DFT results

With RPBE ΔSCF on r²SCAN+rVV10 geometries, we obtain for a C atom (bonded to H, 2 C and Hf; C-C 1.40 to 1.43 Å, C-Hf 2.50 Å; one of 3 alike) of intact adsorbed Hf(MeCp)2Me(OMe) on pristine Ru(0001) (coverage 0.63 per nm²) (remark: not checked against measurements; partly dissociated, with a bond stretched by over 18%; at best metastable, as a reacted form is lower) a core-level C 1s binding-energy shift (relative to C bonded to H, 2 C and Hf in gaseous Hf(MeCp)2Me(OMe), a weighted mean over 8 such atoms, after adding the adsorbate-free surface's work function) of -0.41 eV.
With HSE06 on r²SCAN+rVV10 geometries, we obtain for a slab model of the orthorhombic Pca21 ZrO2 (011) surface (free-standing, 8 cation layers) (polar axis c, with 1 × (3 O replaced by 2 N) on each face per 38 Å² cell) (remark: not checked against measurements) a vacuum level at the polarization's positive face minus that at its negative face of -0.63 eV.
With rev-vdW-DF2, we obtain for solid Ga(C4H10NO)(tBu)2 (C4H10NO has SMILES CNCCC[O-]) (molecular crystal, space group Pbcn, 8 formula units per primitive cell) a mean Ga-O bond length of 1.907 Å, a mean Ga-C bond length of 2.029 Å, a mean Ga-N bond length of 2.128 Å, a shortest intermolecular O-H contact of 1.95 Å, a shortest intermolecular C-H contact of 2.56 Å and a shortest intermolecular H-H contact of 2.04 Å.
With HISS, we obtain for interstitial H near the Al2SiO5/GaN(0001) interface (3.9 Å into the GaN from interface 1, the Ga face, (0001), of GaN against Al2SiO5, bonded to 1 N at charge +1, bonded to 3 Ga at charge -1, Fermi level at the VBM of GaN, against H2 molecules) (remark: one site in one model; the H stays a proton, with its electrons on the stack's own atoms; not checked against measurements) a formation energy (charge 0) of 2.84 eV.
With r²SCAN+rVV10, we obtain for a 3-atom Al cluster on TiN(111), with a full layer of NH in the places of the next N (remark: an idealized termination; this method missed its lab check; reactions weren't searched for, so a lower one may exist) an energy of a form that breaks surface bonds, relative to the lowest intact form of -1.93 eV.
With DFT-LDA, we obtain for rock salt AlN with C on 4.17% of the anion sites and O on 4.17% of the anion sites (stress-free, Al48C2N44O2 cell) (remark: the same calculation in r2SCAN+rVV10 missed its lab check) an energy relative to the wurtzite phase of 186.7 meV per formula unit.
With HSE06 on r²SCAN geometries, we obtain for an O atom (bonded to 2 In and 1 Ga; 3.26 Å from the defect) at an O vacancy (charge 0; the missing O was bonded to 1 In, 1 Ga and 2 Zn; nearest metals In at 1.5 Å, Zn at 1.8 Å, Ga at 2.0 Å, Zn at 2.5 Å and Ga at 3.6 Å) in amorphous mixed oxide of indium, gallium and zinc in the atomic proportions 1:3:2 (remark: such values missed their lab check; a learned potential made the glass) a quadrupole coupling C_Q of ¹⁷O of 5.29 MHz.
Calculations on a N-on-B antisite defect in boron nitride (F-43m) (net spin 1 μB at charge -1 and 0 μB at charge -2, in a metastable form at charge -1) with r2SCAN meta-GGA (remark: such values missed their lab check) yield an emission width at 0 K (hole capture at charge -2) of 0.53 eV.
With DD-PBE0 on HSE06 geometries, we obtain for an interstitial Rh atom in wurtzite gallium nitride (charge 0, spin 1/2, about C1 symmetry, nucleus: Ga with 4 N at 1.91 to 2.04 Å and 1 Rh at 2.50 Å, 2.5 Å from the atom with the most spin) a quadrupole coupling eQVzz/h of ⁶⁹Ga of -20.0 MHz and a net spin on the atom (in its Voronoi cell) of 0.004 electrons.
With r²SCAN+rVV10, we obtain for the reaction Si-N + CH3OH → Si-OCH3 + H-N of one molecule with one Si-N bond in amorphous SiBCN with 8% H (modelled as Si28B24N54C8H10) (at one 1.84 Å bond picked for a low transition state and for a low product, with the attacked Si bonded to 4 N, and the leaving N to 3 Si at angles of 108° and 129° to the bond, in the product) (remark: the glass is a bond-switching model) a distance from the attacked Si to the leaving N of 3.25 Å, a distance from the attacked Si to the molecule's O of 1.65 Å, a distance from the molecule's O to the transferred H of 1.80 Å and a distance from the leaving N to the transferred H of 1.02 Å.
Calculations on C on Si's site near the interface of SiO2 on the polar faces of 4H-SiC (5.2 Å into the amorphous SiO2 from interface 2, the C face, (000-1), of 4H-SiC against SiO2, at a site bonded to 4 O, Fermi level at the VBM of 4H-SiC, against graphite and Si) with r2SCAN meta-GGA (remark: one site in one model; not converged with the cell's size; not checked against measurements) yield a formation energy (charge -2) of 14.39 eV.
With HSE06 hybrid DFT, we obtain for the Ti–vacancy pair moving on the Zn sublattice in cubic zinc sulphide (path: the lowest for long-range travel, charge 0) (remark: a rival form or path lies close; not checked against measurements) a migration volume (positive if pressure raises the barrier) of 4.8 Å³, a slope of the migration barrier with tensile biaxial strain in the (001) plane (minimum over orientations) of -45 meV/%, a slope of the migration barrier with tensile biaxial strain in the (001) plane (maximum over orientations) of 35 meV/%, a slope of the migration barrier with tensile strain under uniaxial stress along [110] (minimum over orientations) of -23 meV/% and a slope of the migration barrier with tensile strain under uniaxial stress along [110] (maximum over orientations) of 43 meV/%.
Calculations on Al-P co-doped Pbcn HfO2 (9.38 cat.% Al, 9.38 cat.% P) (stress-free, one quasi-random Hf26Al3P3O64 cell) with r²SCAN+rVV10 yield a mean Bader charge of Al of 2.60 e, a mean Bader charge of Hf of 2.73 e, a mean Bader charge of P of 3.75 e and a mean Bader charge of O of -1.41 e.
With HSE06 on r²SCAN geometries, we obtain for an O atom (bonded to 3 Ga; 3.70 Å from the defect) at an O vacancy with one H 2.4 Å away (charge -1; as H on metal; the missing O was bonded to 4 Ga; the metals nearest to the vacant site are Ga at 1.2 Å, Ga at 1.5 Å, Ga at 3.2 Å, Ga at 3.4 Å and Ga at 3.4 Å) in non-crystalline Ga2O3 (remark: such values missed their lab check; a learned potential made the glass; metals trap two of the electrons) a quadrupole coupling C_Q of ¹⁷O of 5.82 MHz.
Calculations on H2* on Al/Ir-terminated IrAl(110) precovered with 8.8 CH3/nm² (1.02 nm² cell) with rev-vdW-DF2 (remark: this method missed its lab check on clean surfaces; it may split as it lands) yield a change in adsorption energy from the clean surface (positive if weaker) of -0.02 eV.
With r2SCAN meta-GGA, we obtain for a Ga atom (bonded to 4 O; 3.91 Å from the defect) at interstitial H (charge -1; as H on metal; nearest metals In at 1.8 Å, In at 1.9 Å, Ga at 2.9 Å, Ga at 3.0 Å and Ga at 3.1 Å) in amorphous mixed oxide of indium, gallium and zinc in the atomic proportions 3:2:1 (remark: not checked against measurements; a learned potential made the glass; usually not the lowest form at this charge; includes a lasting rearrangement of the glass; without the cell's charged background, about 0.2 eV higher per unit of positive charge; with the core hole its sign may differ) an initial-state Ga 1s binding-energy shift (relative to its element's mean in the defect-free film) of 0.17 eV and an initial-state Ga 1s binding-energy shift (relative to the same atom without the defect) of -0.04 eV.
Calculations on Si–Si bond rupture on H₂O attack in aqueous medium (silicon represented by the cluster SiF3–SiH2SiH3) (3 further explicit waters, in pure water, associative path) with ωB97M-V/SMD//B3LYP-D4 (remark: this method missed its lab check; the change with temperature is unreliable) yield a Gibbs energy barrier at 80 °C (largest rise from the reactants or any minimum reached first) of 94.9 kJ/mol, a log10 of the Eyring rate per bond in s⁻¹ (80 °C, in pure water) of -1.2, a Gibbs energy barrier at 160 °C (largest rise from the reactants or any minimum reached first) of 107.9 kJ/mol and a log10 of the Eyring rate per bond in s⁻¹ (160 °C, in pure water) of -0.1.
Calculations on the gas-phase dissociative electron attachment e⁻ + Hf(NMe2)3(O2CH) → Hf(NMe2)3⁻ + O2CH with r²SCAN-D4//ωB97X-D3(BJ) (remark: not checked against measurements) yield a thermochemical threshold energy at 0 K of 5.52 eV.
With HSE06 hybrid DFT, we obtain for the complex formed by P on the C site and Mg on the Si site in 4H-silicon carbide (P6_3mc) (on the quasi-cubic site of C and the quasi-cubic site of Si, net spin 1 μB at charge 0 and 0 μB at charge -1) (remark: such values missed their lab check) an emission width at 0 K (electron capture at charge 0) of 0.41 eV and an emission width at 0 K (hole capture at charge -1) of 0.34 eV.
Calculations on vacancy-mediated migration of Cd in titanium carbide (Fm-3m) (on C's site, paired with a vacancy of C) with optB86b-vdW on r²SCAN geometries (remark: not checked against measurements; activation energies built on it missed their lab check) yield a migration barrier (in all three dimensions) of 3.15 eV and a top of the highest hop in which the guest moves (above the lowest guest-vacancy pair) of 2.03 eV.
Calculations on the band of the bend of OH bonded to two Hf (the highest in wavenumber of 7 such; one mode per cell) at the reacting site before the step O-H* + O-Hf(OH)3* → (O)2Hf(OH)2* + H2O (earlier: HfCl4 binds at O-H and loses Cl as HCl, then H2O replaces the grafted group's Cl with OH, releasing HCl (three times)) on hydroxylated (-111)-oriented monoclinic HfO2 surface with 2.3 × 10¹⁴ terminal and 2.3 × 10¹⁴ bridging OH per cm² (1.3 nm² cell) with rev-vdW-DF2 (remark: not checked against measurements) yield an infrared intensity (per cell, field normal to the surface) of 0.8 km/mol.
With r2SCAN meta-GGA, we obtain for a Ga atom (neighbours O at 1.81, 1.85, 1.85 and 1.94 Å; nearest metal In at 3.05 Å; 2.7 Å from the defect) at interstitial H (charge +1; as a hydroxyl; nearest metals Ga at 2.5 Å, In at 2.6 Å, Ga at 2.7 Å, In at 2.9 Å and Ga at 2.9 Å) in amorphous mixed oxide of indium, gallium and zinc in the atomic proportions 2:3:1 (remark: such values missed their lab check; a learned potential made the glass) a quadrupole coupling C_Q of ⁷¹Ga of 18.9 MHz and a field-gradient asymmetry η of 0.49.
With r2SCAN meta-GGA, we obtain for an O atom (bonded to 2 In, 1 Ga and 1 Zn; 3.79 Å from the defect) at an O vacancy (charge 0; the missing O was bonded to 1 In, 1 Ga and 1 Zn; nearest metals Ga at 1.7 Å, Zn at 1.8 Å, Zn at 2.6 Å, In at 2.9 Å and Ga at 3.7 Å) in amorphous mixed oxide of indium, gallium and zinc in the atomic proportions 2:1:2 (remark: such values missed their lab check; a learned potential made the glass) a quadrupole coupling C_Q of ¹⁷O of -2.92 MHz and a field-gradient asymmetry η of 0.19.
With LAK on r²SCAN geometries, we obtain for SnO2:V (P42/mnm, 4.17% of the Sn sublattice, [V] = 1.1×10²¹ cm⁻³) (periodic array of neutral dopants, at the undoped r2SCAN lattice, no spin-orbit coupling) (remark: not checked against measurements; other states lie between the host-like edges) a calculated change in the band gap on doping (between the host-like band edges) of 0.073 eV.
Calculations on Sb migration by the vacancy mechanism in ZrN (Fm-3m) (on N's site, paired with a vacancy of N) with PBEsol on r²SCAN geometries (remark: not checked against measurements; activation energies built on it missed their lab check) yield a migration barrier (in all three dimensions) of 3.22 eV and a top of the highest hop in which the guest moves (above the lowest guest-vacancy pair) of 2.72 eV.
With r²SCAN+rVV10, we obtain for the etch step *YF + *O + HF(g) + HF(g) → *YF-F + *O-H + HF(g) (HF splitting its H-F bond over YF and O, with a second HF as the proton's relay) on Y2O3(111) (bixbyite, fluorinated, 3.1 bridging F/nm²) (at a site with one Y that starts bonded to O at 2.21, O at 2.27, O at 2.30, O at 2.32, O at 2.34 and F at 2.40 Å, 1.94 nm² cell) (remark: not checked against measurements) a reaction energy (from the separated reactants to the separated products) of -1.59 eV, a reaction energy (from the separated reactants to the separated products, at the best site found) of -1.73 eV, a reaction energy (from the separated reactants to the adsorbed products, before desorption) of -2.36 eV and a desorption energy of the gaseous product of 0.77 eV.
Calculations on interstitial F in a stack of monoclinic HfO2(010) between TiN(001) electrodes with 7.5 more O per nm² (2.4 Å inside the electrode from interface 1, 9.4×10¹³ per cm²) with LAK (remark: one site in one model; the defect moves or rebonds away from this site; includes a wider rearrangement of the stack; only its sign was checked against measurements) yield a shift of the electron barrier (positive if the effective work function rises) of 0.02 eV.
With DD-RSH-CAM, we obtain for Ti on the Al site in magnesium aluminate spinel (remark: less sure for a partly filled d or f shell; the host's gap may be too wide; this method missed its lab check) a transition level above valence band (+1/0) of 4.98 eV, a transition level below conduction band (+1/0) of 4.26 eV, a transition level above valence band (0/-1) of 7.58 eV and a transition level below conduction band (0/-1) of 1.66 eV.
With LC-ωPBE-D3(BJ)/SMD//B3LYP-D4, we obtain for the reaction SiF3-OSiH3 + CH3COOH (aq, Si-O cleavage, SiO2 cluster model) (3 further explicit waters, etchant at 1 mol/L, associative path) (remark: this method missed its lab check) a Gibbs energy barrier at 25 °C (largest rise from the reactants or any minimum reached first) of 53.9 kJ/mol and a log10 of the Eyring rate per bond in s⁻¹ (25 °C, 1 mol/L of etchant) of 3.4.
Calculations on interstitial carbon atom at the 71° 1/2⟨111⟩ dislocation (mixed character) in tantalum (Im-3m) (Burgers vector 1/2⟨111⟩, line along ⟨111⟩, glide plane (110), one defect per 8.5 Å of line) with DFT (PBEsol) yield a distance from C to its nearest atom (at the core) of 2.12 Å, a Löwdin charge of C (at the core) of -0.66 e, a distance of its best site from the core's centre of 2.8 Å and an excess Voronoi volume of its best site in the clean core of 2.8 %.
With B3LYP-D4/C-PCM with 12 explicit outer waters, we obtain for aqueous [Ce(CH4N2O)(H2O)7]³⁺ (dodecahedral, doublet, ligand bound by 1 carbonyl O; ligand, in any protonation state: urea) a mean bond length from Ce to the ligand's carbonyl O of 2.473 Å, a mean bond length from Ce to water of 2.580 Å, a number of hydrogen bonds donated to the outer waters of 12 and a number of hydrogen bonds accepted from the outer waters of 3.
With ωB97X-D3(BJ), we obtain for the reactant complex of the gas-phase reaction Mo(cyclo[CH2CHCHCHCHCHCH])(CO)2 + Si(OH)(CH3)(OSiH3)2 → MoH(cyclo[CH2CHCHCHCHCHCH])(OSi(CH3)(OSiH3)2)(CO)2 (singlet; second reactant: a molecular model of a silanol beside a methyl; surface modeled: a low-k organosilicate) an entropy at 298 K and 1 bar relative to the separated reactants of -231.9 J/(mol K), a Mo-Si distance (additional bond between the two reactants) of 2.55 Å, a Mo-Si Mayer bond order (additional bond between the two reactants) of 0.65, a Mo-H distance (additional bond between the two reactants) of 1.75 Å, a Mo-H Mayer bond order (additional bond between the two reactants) of 0.50 and a total Hirshfeld charge on the first reactant's atoms of 0.24 e.